Calculations on a C atom (bonded to 3 H and O) of intact adsorbed MeOH on clean 4H-SiC (11-20) (adsorption density 0.93 nm⁻²) with HSE06 ΔSCF on r2SCAN+rVV10 geometries (remark: not checked against measurements; at best metastable, as a reacted form is lower; less sure, as electrons probably drifted into a level that the hole pulls down) yield a C 1s core-level shift (CLS) with respect to carbon bonded to 3 H and one O in the free methanol molecule of -0.28 eV. Calculations on an O atom (bonded to 3 In and 1 Ga at 2.03 to 2.21 Å) in amorphous ternary oxide containing indium and gallium in a mole ratio of 2 to 1 (non-defective cell, melt-quench realization 5) with r2SCAN meta-GGA (remark: such values missed their lab check; a learned potential made the glass) yield a ¹⁷O QCC (C_Q) of -1.71 MHz and an asymmetry ηQ of the quadrupole coupling tensor of 0.55.